With r2SCAN meta-GGA, we obtain for a Zr-for-Al substitution (Zr$_{\mathrm{Al}}$) in alpha-Al$_{2}$O$_{3}$ (net magnetization 1 μB (q = 0), 2 μB (q = -1)) (remark: such values missed their lab check) a relaxation energy (charge 0, from the geometry of charge -1) of 1.12 eV, a Huang Rhys factor (charge 0, from the geometry of charge -1) of 15, an effective phonon energy (charge 0, along the 0/-1 configuration coordinate) of 64 meV, an effective phonon energy (charge -1, along the 0/-1 configuration coordinate) of 63 meV and an emission width at 0 K (hole capture at charge -1) of 0.68 eV.
With r2SCAN meta-GGA, we obtain for a vanadium-for-Zn substitution in ZnO (net magnetization 0 μB (q = +3), 1 μB (q = +2)) (remark: from an extrapolated curve; such values missed their lab check) a relaxation energy (charge +2, from the geometry of charge +3) of 0.94 eV and a Huang Rhys factor (charge +2, from the geometry of charge +3) of 22.
Calculations on interstitial W in zinc-blende GaAs (F-43m) (net spin 2 μB at charge +2 and 1 μB at charge +1) with DD-r²SCAN (remark: such values missed their lab check) yield a relaxation energy (charge +2, from the geometry of charge +1) of 0.17 eV, a Huang Rhys factor (charge +2, from the geometry of charge +1) of 14, an effective phonon energy (charge +2, along the +2/+1 configuration coordinate) of 12 meV, a relaxation energy (charge +1, from the geometry of charge +2) of 0.17 eV, a Huang Rhys factor (charge +1, from the geometry of charge +2) of 12 and an effective phonon energy (charge +1, along the +2/+1 configuration coordinate) of 13 meV.
With HSE06 hybrid DFT, we obtain for a B antisite on the N site (B$_{\mathrm{N}}$) in hexagonal BN (net magnetization 1 μB (q = +1), 0 μB (q = 0)) (remark: such values missed their lab check) a relaxation energy (charge +1, from the geometry of charge 0) of 0.76 eV and a relaxation energy (charge 0, from the geometry of charge +1) of 1.38 eV.
With r2SCAN meta-GGA, we obtain for Os on In's site in bixbyite In2O3 (Ia-3) (on the In site with 6 O neighbours at a mean 2.18 Å, net spin 3 μB at charge +2 and 2 μB at charge +1) (remark: from an extrapolated curve; such values missed their lab check) a relaxation energy (charge +1, from the geometry of charge +2) of 0.57 eV and a Huang Rhys factor (charge +1, from the geometry of charge +2) of 12.
With r2SCAN meta-GGA, we obtain for the Cu-B pair (Cu$_{\mathrm{i}}$–B$_{\mathrm{Si}}$) in alpha-quartz SiO$_{2}$ (P3$_{2}$21, no. 154) (net magnetization 1 μB (q = -1), 0 μB (q = -2), metastable geometry for q = -2) (remark: one charge is never the lowest (negative U); such values missed their lab check) a relaxation energy (charge -1, from the geometry of charge -2) of 1.35 eV, a Huang Rhys factor (charge -1, from the geometry of charge -2) of 31, an effective phonon energy (charge -1, along the -1/-2 configuration coordinate) of 35 meV, a relaxation energy (charge -2, from the geometry of charge -1) of 1.46 eV, a Huang Rhys factor (charge -2, from the geometry of charge -1) of 31 and an effective phonon energy (charge -2, along the -1/-2 configuration coordinate) of 40 meV.
With HISS, we obtain for substitutional Ir (Ir$_{\mathrm{C}}$) in diamond (C) (net magnetization 1 μB (q = 0), 0 μB (q = -1)) (remark: such values missed their lab check) a relaxation energy (charge 0, from the geometry of charge -1) of 0.24 eV, a Huang Rhys factor (charge 0, from the geometry of charge -1) of 9.2, an effective phonon energy (charge 0, along the 0/-1 configuration coordinate) of 26 meV, a relaxation energy (charge -1, from the geometry of charge 0) of 0.28 eV, a Huang Rhys factor (charge -1, from the geometry of charge 0) of 9.8 and an effective phonon energy (charge -1, along the 0/-1 configuration coordinate) of 29 meV.
Calculations on a F-for-O substitution (F$_{\mathrm{O}}$) in quartz-type GeO$_{2}$ (net magnetization 1 μB (q = 0), 0 μB (q = -1), metastable geometry for q = 0) with HISS (remark: one charge is never the lowest (negative U); it has rearranged away from the named sites; such values missed their lab check) yield a relaxation energy (charge 0, from the geometry of charge -1) of 2.63 eV and a relaxation energy (charge -1, from the geometry of charge 0) of 2.57 eV.
With HSE06 hybrid DFT, we obtain for the Mg-Mg pair (Mg$_{\mathrm{Si}}$–Mg$_{\mathrm{Si}}$) in 4H-SiC (P6$_{3}$mc, no. 186) (Si h site and Si k site, spin polarization 3 μB at q=-1, 2 μB at q=-2, metastable atomic arrangement at q=-2) (remark: the spin is unsure; the pair isn't bound at some charges; such values missed their lab check) a relaxation energy (charge -1, from the geometry of charge -2) of 0.33 eV, a Huang Rhys factor (charge -1, from the geometry of charge -2) of 4.7, an effective phonon energy (charge -1, along the -1/-2 configuration coordinate) of 60 meV, a relaxation energy (charge -2, from the geometry of charge -1) of 0.39 eV, a Huang Rhys factor (charge -2, from the geometry of charge -1) of 5.2 and an effective phonon energy (charge -2, along the -1/-2 configuration coordinate) of 68 meV.
With HSE06 hybrid DFT, we obtain for the N-Fe pair (N$_{\mathrm{i}}$–Fe$_{\mathrm{Ga}}$) in GaN (net magnetization 3 μB (q = +1), 4 μB (q = 0), metastable geometry for q = +1) (remark: may be a broken-symmetry spin state; such values missed their lab check) a relaxation energy (charge +1, from the geometry of charge 0) of 0.65 eV, a Huang Rhys factor (charge +1, from the geometry of charge 0) of 13, an effective phonon energy (charge +1, along the +1/0 configuration coordinate) of 44 meV, a relaxation energy (charge 0, from the geometry of charge +1) of 0.68 eV, a Huang Rhys factor (charge 0, from the geometry of charge +1) of 13 and an effective phonon energy (charge 0, along the +1/0 configuration coordinate) of 47 meV.
With HISS, we obtain for Al on Zn's site next to a vacancy of In in InGaZnO4 (P2/m) (with its cations ordered, on the In site with 6 O neighbours at a mean 2.19 Å, net spin 2 μB at charge 0 and 1 μB at charge -1) (remark: one charge is never the lowest (negative U); the same atoms are lower as another defect; the spin is unsure; such values missed their lab check) a relaxation energy (charge 0, from the geometry of charge -1) of 1.45 eV, a Huang Rhys factor (charge 0, from the geometry of charge -1) of 49, an effective phonon energy (charge 0, along the 0/-1 configuration coordinate) of 27 meV, a relaxation energy (charge -1, from the geometry of charge 0) of 1.55 eV, a Huang Rhys factor (charge -1, from the geometry of charge 0) of 45 and an effective phonon energy (charge -1, along the 0/-1 configuration coordinate) of 31 meV.
With r2SCAN meta-GGA, we obtain for an As-for-Se substitution (As$_{\mathrm{Se}}$) in ZnSe (net magnetization 0 μB (q = +1), 1 μB (q = 0)) (remark: one charge would lose its carrier to a band; such values missed their lab check) a relaxation energy (charge 0, from the geometry of charge +1) of 2.36 eV.
Calculations on interstitial N (N$_{\mathrm{i}}$) in Si with r²SCAN with HSE06 band edges (remark: a lower state may be missing; unreliable, as a larger cell changes the relaxation energy greatly) yield a relaxation energy (electron capture at charge +1) of 0.30 eV.
Calculations on Si on Ge's site next to a vacancy of Ge in diamond-cubic Ge (Fd-3m) (net spin 0 μB at charge 0 and 1 μB at charge -1, in a metastable form at charge -1) with HSE06 hybrid DFT (remark: the spin is unsure; the pair isn't bound at some charges; depends on the cell's size; such values missed their lab check) yield a relaxation energy (charge 0, from the geometry of charge -1) of 0.05 eV, a Huang Rhys factor (charge 0, from the geometry of charge -1) of 7.1, an effective phonon energy (charge 0, along the 0/-1 configuration coordinate) of 8 meV, a relaxation energy (charge -1, from the geometry of charge 0) of 0.04 eV, a Huang Rhys factor (charge -1, from the geometry of charge 0) of 4.0 and an effective phonon energy (charge -1, along the 0/-1 configuration coordinate) of 9 meV.
Calculations on a vanadium-for-Si substitution in sinoite (Si$_{2}$N$_{2}$O) (net magnetization 0 μB (q = +1), 1 μB (q = 0)) with DD-r²SCAN (remark: such values missed their lab check) yield a relaxation energy (charge +1, from the geometry of charge 0) of 0.96 eV, a Huang Rhys factor (charge +1, from the geometry of charge 0) of 14, an effective phonon energy (charge +1, along the +1/0 configuration coordinate) of 59 meV, a relaxation energy (charge 0, from the geometry of charge +1) of 0.98 eV, a Huang Rhys factor (charge 0, from the geometry of charge +1) of 15 and an effective phonon energy (charge 0, along the +1/0 configuration coordinate) of 58 meV.
With r2SCAN meta-GGA, we obtain for the vacancy-vacancy pair (V$_{\mathrm{O}}$–V$_{\mathrm{Hf}}$) in m-HfO$_{2}$ (O site, CN = 3 (Hf), d$_{avg}$ = 2.08 Å, M = 2 μB (q = +2), 1 μB (q = +1)) (remark: one charge would lose its carrier to a band; from an extrapolated curve; such values missed their lab check) a relaxation energy (charge +2, from the geometry of charge +1) of 1.02 eV and a Huang Rhys factor (charge +2, from the geometry of charge +1) of 32.
Calculations on C on O's site next to interstitial H in HfZrO4 (Pc) (on the O site with 1 Hf + 2 Zr neighbours at a mean 2.11 Å, net spin 0 μB at charge +1 and 1 μB at charge 0) with HSE06 hybrid DFT (remark: a lower electronic state was found; one charge is never the lowest (negative U); from an extrapolated curve; such values missed their lab check) yield a relaxation energy (charge 0, from the geometry of charge +1) of 3.21 eV.
Calculations on Zn on Y's site in cubic Y2O3 (Ia-3) (on the Y site with 6 O neighbours at a mean 2.28 Å, net spin 1 μB at charge 0 and 0 μB at charge -1) with HSE06 hybrid DFT (remark: the same atoms are lower as another defect; such values missed their lab check) yield a relaxation energy (charge 0, from the geometry of charge -1) of 0.98 eV, a Huang Rhys factor (charge 0, from the geometry of charge -1) of 26, an effective phonon energy (charge 0, along the 0/-1 configuration coordinate) of 31 meV, a relaxation energy (charge -1, from the geometry of charge 0) of 1.24 eV, a Huang Rhys factor (charge -1, from the geometry of charge 0) of 32 and an effective phonon energy (charge -1, along the 0/-1 configuration coordinate) of 34 meV.
Calculations on an Al-for-Sc substitution (Al$_{\mathrm{Sc}}$) in cubic Sc$_{2}$O$_{3}$ (Sc site type: 6 × O at mean 2.12 Å, spin polarization 1 μB at q = +1 and 0 μB at q = 0, metastable minimum used for q = 0) with HSE06 hybrid DFT (remark: from an extrapolated curve; such values missed their lab check) yield a relaxation energy (charge +1, from the geometry of charge 0) of 1.20 eV and a Huang Rhys factor (charge +1, from the geometry of charge 0) of 27.
With HISS, we obtain for Mg on Si's site next to interstitial H in beta-Si3N4 (P63/m) (net spin 1 μB at charge 0 and 0 μB at charge -1, in a metastable form at charge 0) (remark: from an extrapolated curve; such values missed their lab check) a relaxation energy (charge 0, from the geometry of charge -1) of 0.89 eV and a Huang Rhys factor (charge 0, from the geometry of charge -1) of 12.
With r2SCAN meta-GGA, we obtain for the vacancy-C pair (V$_{\mathrm{O}}$–C$_{\mathrm{O}}$) in monoclinic Ga$_{2}$O$_{3}$ (O sites: CN = 3 to Ga, d$_{avg}$ = 1.91 Å, and CN = 4 to Ga, d$_{avg}$ = 2.01 Å, M = 0 μB (q = 0), 1 μB (q = -1)) (remark: one charge is never the lowest (negative U); from an extrapolated curve; such values missed their lab check) a relaxation energy (charge -1, from the geometry of charge 0) of 2.94 eV.
Calculations on a P-for-N substitution (P$_{\mathrm{N}}$) in AlN (net magnetization 1 μB (q = +1), 0 μB (q = 0)) with DD-r²SCAN (remark: such values missed their lab check) yield a relaxation energy (charge +1, from the geometry of charge 0) of 0.75 eV, a Huang Rhys factor (charge +1, from the geometry of charge 0) of 15, an effective phonon energy (charge +1, along the +1/0 configuration coordinate) of 42 meV, a relaxation energy (charge 0, from the geometry of charge +1) of 0.92 eV, a Huang Rhys factor (charge 0, from the geometry of charge +1) of 15 and an effective phonon energy (charge 0, along the +1/0 configuration coordinate) of 54 meV.
With r2SCAN meta-GGA, we obtain for a Co-for-Hf substitution (Co$_{\mathrm{Hf}}$) in zircon-type HfSiO$_{4}$ (net magnetization 6 μB (q = +1), 5 μB (q = 0)) (remark: the same atoms are lower as another defect; the spin is unsure; one charge would lose its carrier to a band; depends on the cell's size; from an extrapolated curve; such values missed their lab check) a relaxation energy (charge +1, from the geometry of charge 0) of 0.33 eV and a Huang Rhys factor (charge +1, from the geometry of charge 0) of 4.0.
Calculations on a Tc-for-Mg substitution (Tc$_{\mathrm{Mg}}$) in MgO (net magnetization 3 μB (q = +2), 2 μB (q = +1)) with HISS (remark: such values missed their lab check) yield a relaxation energy (charge +2, from the geometry of charge +1) of 1.25 eV, a Huang Rhys factor (charge +2, from the geometry of charge +1) of 15, an effective phonon energy (charge +2, along the +2/+1 configuration coordinate) of 80 meV, a relaxation energy (charge +1, from the geometry of charge +2) of 1.27 eV, a Huang Rhys factor (charge +1, from the geometry of charge +2) of 15 and an effective phonon energy (charge +1, along the +2/+1 configuration coordinate) of 79 meV.
Calculations on the P vacancy (V$_{\mathrm{P}}$) in GaP (net magnetization 1 μB (q = 0), 0 μB (q = -1)) with DD-r²SCAN (remark: one charge is never the lowest (negative U); such values missed their lab check) yield a relaxation energy (charge 0, from the geometry of charge -1) of 0.54 eV and a relaxation energy (charge -1, from the geometry of charge 0) of 0.82 eV.
Calculations on an Y-for-Ti substitution (Y$_{\mathrm{Ti}}$) in anatase (TiO$_{2}$) (net magnetization 2 μB (q = +1), 1 μB (q = 0)) with DD-r²SCAN (remark: the same atoms are lower as another defect; from an extrapolated curve; such values missed their lab check) yield a relaxation energy (charge +1, from the geometry of charge 0) of 1.36 eV and a Huang Rhys factor (charge +1, from the geometry of charge 0) of 34.
With HSE06 hybrid DFT, we obtain for interstitial O in hexagonal La2O3 (P-3m1) (net spin 0 μB at charge 0 and 1 μB at charge -1, in a metastable form at charge -1) (remark: one charge is never the lowest (negative U); such values missed their lab check) a relaxation energy (charge 0, from the geometry of charge -1) of 1.02 eV, a Huang Rhys factor (charge 0, from the geometry of charge -1) of 30, an effective phonon energy (charge 0, along the 0/-1 configuration coordinate) of 28 meV and an effective phonon energy (charge -1, along the 0/-1 configuration coordinate) of 26 meV.
With HSE06 hybrid DFT, we obtain for Ag on Zr's site in monoclinic ZrO2 (P21/c) (net spin 1 μB at charge +2 and 0 μB at charge +1, in a metastable form at charge +1) (remark: the same atoms are lower as another defect; from an extrapolated curve; such values missed their lab check) a relaxation energy (charge +2, from the geometry of charge +1) of 0.99 eV and a Huang Rhys factor (charge +2, from the geometry of charge +1) of 24.
Calculations on a Bi-for-B substitution (Bi$_{\mathrm{B}}$) in cubic BAs (net magnetization 0 μB (q = +2), 1 μB (q = +1)) with HISS (remark: such values missed their lab check) yield a relaxation energy (charge +2, from the geometry of charge +1) of 0.09 eV, a Huang Rhys factor (charge +2, from the geometry of charge +1) of 2.7, an effective phonon energy (charge +2, along the +2/+1 configuration coordinate) of 35 meV, a relaxation energy (charge +1, from the geometry of charge +2) of 0.09 eV, a Huang Rhys factor (charge +1, from the geometry of charge +2) of 2.8 and an effective phonon energy (charge +1, along the +2/+1 configuration coordinate) of 33 meV.